DFT results

Zr$_3$O$_4$ (space group P$\bar{4}$m2, #115)
functional: r2SCAN with the coupling to phonons
Sommerfeld constant γ from r2SCAN: 3.94 mJ/(mol K²)

AlSiCN (space group P3m1, #156), temperature: 300, grain: 20
functional: r2SCAN+rVV10
c-axis lattice thermal conductivity at room temperature from the Boltzmann transport equation with r2SCAN: 231.67 W/(m·K)

NaBa$_4$Sc$_2$B$_8$O$_{18}$Cl$_3$ (space group P4$_2$nm, #102)
functional: r2SCAN meta-GGA
remark: without LO-TO splitting
highest optical phonon frequency at Γ: 1432 cm⁻¹

Nb3Cu (space group Pm-3n)
functional: r2SCAN meta-GGA
G-modulus: 72 GPa
E-modulus: 190 GPa

CdSn12Te10S3 (space group R3), temperature: 300, bands: hse06, carriers: holes, doping: 19
functional: strained cells' levels (r2SCAN, without spin-orbit coupling)
DP constant for holes: 3.0 eV

DyBi$_2$O$_4$I (space group P4/mmm, #123)
functional: Meep, on r2SCAN with the gap of HSE06
wire-grid polarizer extinction ratio at 193 nm: 28.4 dB
193 nm transmittance as a wire-grid polarizer: 28 %

Sc$_2$ReTc$_3$ (space group P6$_3$/mmc, #194), (10$\bar{1}$1) facet
functional: r2SCAN meta-GGA
surface energy per unit area: 2.52 J m-2

Ga$_2$PTe (space group P$\bar{3}$m1, #164)
functional: r2SCAN meta-GGA
theoretical bandgap energy: 0.95 eV

CdMnFe4O8 (space group F-43m)
functional: r2SCAN+U
net magnetic moment μ: 1.07 μB/atom

PbBi2S4 (space group R-3m)
functional: r2SCAN meta-GGA
enthalpy of formation: -0.48 eV per atom

zirconium(III) nitride (space group P6$_3$/mmc, #194)
functional: r2SCAN+rVV10
ratio of the second-largest to the largest principal plasma energy: 0.47
total solar absorptance of a smooth, flat surface: 52 %
T$_{vis}$ (daylight, 10 nm thick film): 57 %
plasmonic quality factor −ε$_1$/ε$_2$ at 633 nm: 0.00
power reflection coefficient at 633 nm: 46 %
reflectance difference between polarizations at 633 nm: 47 points

BeCo$_2$O$_4$ (space group Pnma, #62)
functional: r2SCAN meta-GGA
net magnetic moment μ: 0.00 μB/atom

SnMoO4 (space group Pnna)
functional: r2SCAN meta-GGA
G-modulus: 34 GPa
E-modulus: 87 GPa

Cs$_2$BeGeTe$_4$ (space group Cc, #9)
functional: HSE06 hybrid DFT
theoretical E$_g$^dir: 1.05 eV
theoretical band gap in the presence of spin-orbit coupling: 0.94 eV

MgHfSe2 (space group P63/mmc)
functional: r2SCAN+rVV10
net magnetic moment μ: 0.00 μB/atom

Ba$_{17}$O$_{16}$ (space group I4/m, #87)
functional: optB86b-vdW
enthalpy of formation: -2.65 eV per atom